Computed values

- ordered In0.5Al0.5P0.75As0.25 (P-4m2, #115), fixed In2Ga2P3As cell: hybrid DFT (HSE06) computed smallest direct gap 1.893 eV
- half-Heusler titanium cobalt antimonide (F-43m, #216), +0.8% isotropic strain within the (001) plane: GW (G₀W₀@PBE) computed smallest direct gap 2.044 eV